With r2SCAN, we obtain for ScInAl2N4 in P-4m2, No. 115 (at a pressure of 10 GPa) a volume of 12.0 Å³/atom.
With PBEsol, we obtain for MoCoP in P-62m, No. 189 a calculated band gap of 0.00 eV.
Calculations on Pb4S2SeTe in R3m, No. 160 with HSE06 (remark: doubtful) yield an electron effective mass of 0.15 m_e.
Calculations on ZrAu4Ag in C2/m with PBEsol (remark: without LO-TO splitting) yield a highest zone-center phonon of 184 cm-1.
Calculations on Zn2Pb2Bi3As in C2, No. 5 with r2SCAN yield a mean distance from the Pb site to its 4 nearest neighbours of 2.950 Å.
Calculations on Sn2TiS5Se in Cm with r2SCAN+rVV10 (remark: without LO-TO splitting) yield a highest zone-center phonon of 352 cm-1.
Calculations on CaCu2Sn2 in C2/m, No. 12 (uniaxially strained by -1.5% along [001]) with HSE06 yield a volume of 21.3 Å³/atom.
Calculations on ReInAl2 in I4/mmm (on the lattice of MnInAl2) with HSE06 yield a density of states within about 0.2 eV of the Fermi level of 0.403 states/eV per atom and a mean Fermi velocity of 4.228 10⁵ m/s.